Formula, Case, Functional, Closest Pt···N distance to the leaving ligand in the undissociated reactant [Å], Maximum Pt–N bond distance to the dissociating ligand in the undissociated reactant [Å], Total Mayer-Wiberg bond order to the leaving ligand, Total Bader charge of the departing ligand in the reactant complex [e], Electronic dissociation energy to frozen fragments [kJ mol⁻¹]
gas-phase reaction Pt(iPr-fmd)2 → Pt(iPr-fmd) + iPr-fmd, "iPr-fmd: N,N'-diisopropylformamidinato", PBE0-D3(BJ), 2.038, 2.067, 0.93, -0.37, 516